Within optB88-vdW//rev-vdW-DF2, Ir(acac)(CO)₂* → Ir(acac)(CO)* + CO* on Ir(211) with 2.2 Si per nm² preadsorbed (1.82 nm² cell, acac: acetylacetonate) (remark: the same calculation in rev-vdW-DF2 missed its lab check on clean surfaces' barriers; it binds differently on the clean surface) is found to have a change in transition-state energy from the clean surface, with both energies relative to the gas of 1.02 eV.
Within rev-vdW-DF2, the reaction Ru(CH2CHCHCH2)(PhEt)* → Ru(PhEt)* + CH2CHCHCH2* on Ru(0001) precovered with 3.8 NH per nm² (1.59 nm² cell, PhEt: ethylbenzene) (remark: this method missed its lab check on clean surfaces' barriers; the barrier may be far too high, as the path may not begin at the reactant's lowest pose; DFT didn't follow the whole path) is found to have an apparent activation energy relative to the gas-phase reactant of -1.53 eV and a change in transition-state energy from the clean surface, with both energies relative to the gas of 1.34 eV.
Within ωB97M-V//ωB97X-D3(BJ), the initial complex of Rh(CH₃)Cl₂ with Al(CH₃)₃ on the gas-phase ligand-exchange pathway to Rh(CH₃)₂Cl + Al(CH₃)₂Cl (2S+1 = 3) (remark: not checked against measurements) is found to have an enthalpy relative to the separated reactants at 298 K of -53.3 kJ mol⁻¹.
Within HSE06-D3(BJ)//r²SCAN+rVV10, the etch reaction GeO2(s) + 4 Hacac(g) → Ge(acac)4(g) + 2 H2O(g) of bulk GeO2 [P42/mnm] (remark: only r2SCAN+rVV10 has a lab check's verdict) is found to have an overall energy of reaction per atom etched of 1.49 eV.
Chlorine in an interstitial position (Clᵢ) in luzonite Ga₃AlAs₄ [P4̄3m] (ordered compound, μ_i set to the pure elements) was studied in r²SCAN with HSE06 band edges (remark: a lower state may be missing; not checked against measurements), where its defect formation energy at mid-gap equals 1.75 eV and its q minimizing the formation energy E_f(q) at E_F = E_g/2 above the VBM equals 1 e.
the clean m-HfO₂(1̄11) surface with an adsorbed Mg_4 cluster (lowest-energy geometry found, no chemical reaction with the support) was studied in DFT (PBEsol) (remark: the same calculation in r2SCAN+rVV10 missed its lab check; the flat form isn't level), where its energy per metal atom referenced to the bulk phase of the metal equals 0.60 eV, its mean adsorption energy per atom relative to free atoms (positive = exothermic) equals 1.12 eV and its fragmentation energy into adsorbed clusters of 2 and 2 atoms equals 0.94 eV.
An aluminum dopant on a hafnium site adjacent to a tungsten dopant on a hafnium site (Al_Hf–W_Hf) in HfZrO₄ [Pc] (polar orthorhombic phase, Hf and Zr in alternate (001) planes, charge +1, atom: Al with 6 O at 1.89 to 2.14 Å, part of the defect) was studied in r²SCAN ΔSCF (remark: such values missed their lab check, which had only other elements), where its Al 2p core-level binding energy shift relative to substitutional Al on the Hf site in charge state -1 equals 0.08 eV, its initial-state component of the Al 2p XPS chemical shift, referenced to aluminum substituting for hafnium in the -1 charge state equals 0.06 eV and its final-state contribution to the Al 2p core-level shift relative to Al on the Hf site in charge state -1 equals 0.02 eV.
Within HSE06 at r²SCAN's lattice, B on Ga's site next to interstitial N in wurtzite GaN [P63mc] (charge +2, Cs symmetry, local vibrational mode: the 3rd highest of 11) is found to have a harmonic wavenumber ν̃ of 994 cm⁻¹.
Within r²SCAN on a learned potential's geometries, an extra H atom in amorphous Ta50Si20N30 (mean over cells) (remark: a learned potential made the glass) is found to have a mean jump length along the easiest percolating path of 1.7 Å.
An O atom (in OH; bonded to H, and to C of the surface) of reacted atomic O (turned into OH (with H from the slab, on C)) on diamond(100)-(2×1), with one H on each dimer atom (coverage 0.99 × 10¹⁴ cm⁻²) was studied in PBEsol ΔSCF on r²SCAN+rVV10 geometries (remark: not checked against measurements; other products may be lower), where its E_B(O 1s) − E_B(O 1s of O bonded to 2 H in gas-phase H₂O) equals -3.15 eV.
A C atom (bonded to O and Co) of intact adsorbed Co(CO)3(NO) on bare Cu(111) (coverage 1.14 per nm²) was studied in PBEsol ΔSCF on r²SCAN+rVV10 geometries (remark: not checked against measurements), where its C 1s BE shift (adsorbate-free surface WF added, ref. C bound to O and Co in Co(CO)₃(NO) gas) equals -2.62 eV.
Within DD-r²SCAN, substitutional selenium adjacent to substitutional zinc (Se_Si–Zn_Si) in Si (M_tot = 1 μ_B at q = +1, M_tot = 0 μ_B at q = 0) (remark: from an extrapolated curve; such barriers missed their lab check, and real ones can be far lower) is found to have a classical electron-capture energy barrier from the crossing of the configuration-coordinate curves, initial charge +1 of 1.59 eV, a classical activation energy for hole capture at charge 0, from the CC diagram of 0.01 eV and a hole capture barrier from Marcus theory (initial charge state 0) of 0.01 eV.
The recoil ejection of GaCl from the surface of (110) surface of GaAs, initially bare, with 1.5 chlorine atoms added per square nanometer (single trajectory, recoil energy 5.022 eV, whole GaCl group kicked along the outward surface normal, 3 Ga–As bonds to the surface, group's Ga atom 1.79 Å below the topmost atom, 1.35 nm² cell, 0 K) was studied in r²SCAN molecular dynamics, where its atomic-sphere magnetic moment of the GaCl group at t = 17.08 fs equals 0.00 μB, its atomic-sphere magnetic moment of the GaCl group at t = 36.2 fs equals 0.00 μB, its atomic-sphere magnetic moment of the GaCl group at t = 57.67 fs equals 0.00 μB, its atomic-sphere magnetic moment of the GaCl group at t = 87.1 fs equals 0.00 μB, its atomic-sphere magnetic moment of the GaCl group at t = 122.82 fs equals 0.00 μB and its atomic-sphere magnetic moment of the GaCl group at t = 185.34 fs equals 0.00 μB.
The etch step (*O)3SiF + HF(g) + NH3(g) → (*O)2SiF2 + *OH + NH3(g) (HF breaking the Si-O back bond, with NH3 as the proton's relay) on amorphous SiO₂ with a surface F coverage of 4.1 nm⁻² (Si site with initial bond lengths Si-F 1.56 Å and Si-O 1.61, 1.62, 1.64 Å, breaking the 1.64 Å bond, 1.45 nm² cell) was studied in HSE06-D3(BJ)//r²SCAN+rVV10 with a CCSD(T) cluster correction (remark: not checked against measurements; one patch of a glass that a learned potential made; one site of one small amorphous model; the surface is metastable, as it has a lower form), where its E(slab with both reactants co-adsorbed) − E(slab) − ΣE(isolated molecules) equals -1.08 eV, its reaction energy from separated reactants to separated products equals -1.17 eV, its adsorbed product complex energy with respect to the isolated reactants equals -1.92 eV and its desorption energy of the gas-phase product equals 0.75 eV.
gaseous ZnH(NHtBu) (name: (tert-butylamido)hydridozinc) was studied in G0W0@ωB97X-D3(BJ)//ωB97X-D3(BJ) (remark: not checked against measurements), where its binding energy of occupied level 14 counted down from the HOMO, degenerate levels counted once equals 17.3 eV, its binding energy of occupied level 15 counted down from the HOMO, degenerate levels counted once equals 18.3 eV, its binding energy of occupied level 16 counted down from the HOMO, degenerate levels counted once equals 22.3 eV, its binding energy of occupied level 17 counted down from the HOMO, degenerate levels counted once equals 23.7 eV and its binding energy of occupied level 18 counted down from the HOMO, degenerate levels counted once equals 26.9 eV.
Within binary-encounter-Bethe (BEB) theory on G0W0 levels//ωB97X-D3(BJ), gaseous EtCHO (name: propanal) (remark: this method missed its lab check) is found to have a total electron-impact ionization cross section at the peak of 9.43 Å².
vapor-phase SiHCl insertion into a bond of MoCl₄ producing Mo(SiHCl₂)Cl₃ was studied in ωB97X-D3(BJ), where its r(Mo–Cl) of the reacting bond in the first reactant equals 2.22 Å, its MBO of the reacting Mo–Cl bond in reactant 1 equals 1.12 and its Hirshfeld partial charge on the Mo atom of the first reactant equals 0.61 e.
Within r²SCAN ΔSCF on r²SCAN+rVV10 geometries, an N atom (in a molecule with no bond to the surface; bonded to 2 H and C; accepting an H bond from N, donating 2 H bonds to N) of intact adsorbed aniline on NH₂/NH-terminated a-Si₃N₄ (4.3 NH₂ nm⁻², 4.3 NH nm⁻²) (coverage 0.86 × 10¹⁴ cm⁻²) (remark: not checked against measurements; one small patch, and a learned potential made the glass; the surface is metastable, as it has a lower form) is found to have a N 1s CLS vs. N bonded to 2 H and C in gaseous benzenamine of -2.45 eV, an initial-state part of the N 1s shift (relative to N bonded to 2 H and C in gaseous aniline) of -0.98 eV and a final-state (screening) part of the N 1s shift (relative to N bonded to 2 H and C in gaseous aniline) of -1.47 eV.
the step CH₃CNCH₂* → CH₃C* + CH₂N* on the θ phase of CuAl₂, (101) facet, Al/Cu-terminated was studied in harmonic transition-state theory on RPBE//rev-vdW-DF2 (remark: a lower minimum than the products' lies just after the saddle), where its log10 of the reverse rate constant in s⁻¹ at 300 °C, per site at unit coverages equals 3.5.
An O atom (bonded to 2 Ga and 1 Zn; 3.81 Å from the defect) at an O vacancy (charge +2; the missing O was bonded to 1 In, 2 Ga and 1 Zn; nearest metals In at 2.2 Å, Ga at 2.3 Å, Ga at 2.3 Å, Zn at 2.4 Å and Ga at 3.2 Å) in amorphous InGaZnO_x (In/Ga/Zn molar ratio 1/2/1) was studied in r2SCAN meta-GGA (remark: not checked against measurements; a learned potential made the glass; includes a lasting rearrangement of the glass; without the cell's charged background, about 0.2 eV higher per unit of positive charge; with the core hole its sign may differ), where its O 1s binding energy shift in the initial-state approximation, relative to the O mean in the pristine film equals 0.24 eV and its initial-state O 1s core-level binding energy shift relative to the same atom in the defect-free structure equals 0.16 eV.
Within ωB97M-V/C-PCM//B3LYP-D4, the aqueous reaction of water with the CdSe model cluster Cd(OH)(H₂O)₂-SeH that breaks the Cd–Se bond (3 extra explicit H2O, pure water, hydrolysis reaction) (remark: this method missed its lab check; the metal has fewer neighbors than in many solids, so may react far more easily than its film; the metal may hold too few waters; ωB97M-V's barriers on metals are below measured ones) is found to have a Gibbs free energy barrier at 25 °C (largest rise from the reactants or any preceding minimum) of 64.9 kJ mol⁻¹ and a log10 of the reaction rate per bond in 1/s from the Eyring equation for pure water at 25 °C of 1.4.
Within r²SCAN with a full core hole, an O atom (of a hydroxyl; neighbours Zn at 2.07 Å (which has 4 O), In at 2.13 Å (6 O), In at 2.19 Å (5 O); H at 0.998 Å; 1.0 Å from the defect) at interstitial H (charge +1; as a hydroxyl; nearest metals Zn at 2.4 Å, Zn at 2.4 Å, In at 2.5 Å, In at 2.6 Å and Ga at 2.7 Å) in amorphous In-Ga-Zn oxide (In:Ga:Zn = 2:1:2) (1 eV broadening, energy scale calibrated to ZnO's measured peak) (remark: not checked against measurements; a learned potential made the glass) is found to have an O K-edge absorption intensity at the top of peak 1 of 3 (as a cross section) of 0.91 Mb, a σ_abs at O K-edge peak 2 of 3 of 1.67 Mb and a photoabsorption cross-section σ at the 3rd of 3 O K-edge peaks of 0.35 Mb.
A Zn atom (bonded to 4 O; to 5 O without the defect; 2.17 Å from the defect) at an O vacancy (charge +2; the missing O was bonded to 2 In, 1 Ga and 1 Zn; nearest metals Ga at 2.0 Å, In at 2.1 Å, Zn at 2.2 Å, In at 2.2 Å and In at 3.4 Å) in amorphous InGaZnO_x (In/Ga/Zn molar ratio 3/2/1) was studied in r2SCAN meta-GGA (remark: such values missed their lab check; a learned potential made the glass), where its ⁶⁷Zn NMR quadrupolar coupling parameter C_Q equals 14.1 MHz and its asymmetry parameter of the nuclear quadrupole interaction equals 0.32.
Within r2SCAN meta-GGA, Pd dissolved interstitially in a-SiCN:H with 39% H (defect charge +2, E_F at mid-gap, mean over cells (lowest-energy site in each)) (remark: not checked against measurements; the glass is a bond-switching model; the glass settled further in some cells) is found to have a solution energy with respect to elemental bulk Pd of 4.15 eV and a solution energy relative to an isolated Pd atom of 0.05 eV.
The reaction P=O + HCl → P(Cl)-OH of one molecule with one P=O bond in phosphosilicate glass with one P to eight Si (modelled as Si32P4O74) (at one 1.45 Å bond picked for a low transition state and for a low product, with the attacked P bonded to 4 O, and the double bond's O to 1 P, at the transition state) was studied in r²SCAN+rVV10 (remark: the glass is a bond-switching model; a higher saddle may lie on the way), where its d(P–O) between the attacked P and the double bond's O equals 1.54 Å, its distance of the molecule's chlorine atom from the attacked phosphorus atom equals 2.71 Å, its distance between the Cl of the molecule and the transferred H equals 1.93 Å and its distance from the double bond's O to the transferred H equals 1.01 Å.
B_i at the Si-terminated core of the 90° Shockley partial of a basal-plane dislocation in SiC [P6₃mc] (4H polytype, Burgers vector 1/3⟨1-100⟩, line along ⟨11-20⟩, glide plane (0001), core structure: glide set, with the double-period reconstruction, one defect per 12.3 Å of line) was studied in r2SCAN meta-GGA (remark: this method missed its lab check in Si; the clean core has a lower form, which was corrected for; the core shifts or is rebuilt, so it depends on the defects' spacing), where its defect–dislocation binding energy at E_F = E_V + 0.48 eV, positive for attraction equals 2.54 eV and its defect–dislocation binding energy at E_F = E_V + 2.4 eV, positive for attraction equals 4.04 eV.
Within transition-state theory on PBEsol with r²SCAN+rVV10's prefactor, the isolated Ag adatom on Zn(0001) at an A step (square microfacet) (remark: the same calculation in r2SCAN+rVV10 missed its lab check on barriers; only a scale, as the barrier is under 3 kT) is found to have a jump rate per path over the step edge to the lower terrace at 25 °C of 2e+11 s⁻¹, a jump rate per path over the step edge to the lower terrace at 100 °C of 3e+11 s⁻¹, a jump rate per path over the step edge to the lower terrace at 250 °C of 4.7e+11 s⁻¹ and a jump rate per path over the step edge to the lower terrace at 400 °C of 6e+11 s⁻¹.
An O atom (bonded to 3 Ga; 2.73 Å from the defect) at an O vacancy holding two H (charge 0; as two H on metals; the missing O was bonded to 3 Ga; nearest metals Ga at 2.0 Å, Ga at 2.1 Å, Ga at 2.5 Å, Ga at 3.4 Å and In at 3.5 Å) in amorphous In-Ga oxide (In:Ga = 1:5) was studied in r2SCAN meta-GGA (remark: not checked against measurements; a learned potential made the glass; with the core hole its sign may differ), where its O 1s binding energy shift in the initial-state approximation, relative to the O mean in the pristine film equals -0.59 eV and its initial-state O 1s core-level binding energy shift relative to the same atom in the defect-free structure equals -0.04 eV.
An O atom (neighbours Zn at 1.90 Å (which has 3 O), Zn at 1.95 Å (4 O), Zn at 2.02 Å (4 O), Zn at 2.16 Å (5 O); 2.62 Å from the defect) at an O vacancy holding one H (charge -1; as H on metal; the missing O was bonded to 2 In and 1 Zn; nearest metals Zn at 1.9 Å, In at 2.1 Å, In at 2.2 Å, Zn at 2.6 Å and Zn at 2.9 Å) in amorphous indium-zinc oxide (1:3 In:Zn) was studied in HSE06 on r²SCAN geometries (remark: such values missed their lab check; a learned potential made the glass; it may ionize in a larger cell; metals trap two of the electrons, and in HSE06 such forms are almost never as stable as charge +1), where its C_Q (e²qQ/h) of ¹⁷O equals 2.84 MHz and its asymmetry parameter of the nuclear quadrupole interaction equals 0.36.
Zn₂SnO₄ (P₄₁₂₂) doped to 3.1×10²¹ cm⁻³ with W on the Zn sublattice (12.5% of sites) (supercell with periodic neutral dopants, first shell 6 O, lattice vectors of the undoped host (r2SCAN), local symmetry 2) was studied in r2SCAN meta-GGA (remark: the same calculation in HSE06 missed its lab check), where its spin-orbit correction to the optical effective mass m*_opt in a rigid-band model of the pristine host at equal electron density equals 0.0 %.
Within RPBE//r²SCAN+rVV10, the reaction CBr4(g) → CBr3* + Br* (dissociative adsorption; CBr3 goes to the In atom and Br to the As atom) at two bonded surface atoms (bare In and bare As) on clean (110)-oriented InAs surface (1.57 nm² slab cell) (remark: r2SCAN+rVV10 missed its lab check on barriers; other bonds change too; the saddle may be that of another motion) is found to have an activation barrier relative to an intermediate of 0.79 eV, a transition-state energy relative to the separated reactants of 0.71 eV and a reverse barrier from an intermediate of 0.77 eV.
Within HSE06 ΔSCF on r²SCAN geometries, Al on Y's site next to interstitial H in cubic Y2O3 [Ia-3] (charge +1, on the Y site with 6 O at 2.25 to 2.33 Å, atom: Y with 6 O at 2.22 to 2.46 Å, 4.0 Å from the defect) (remark: such values missed their lab check, which had only other elements) is found to have an Y 3d binding energy shift with respect to the corresponding site in the pristine bulk of 0.58 eV and an Y 3d XPS chemical shift vs. the mean of all yttrium sites in the defect-free crystal of 0.55 eV.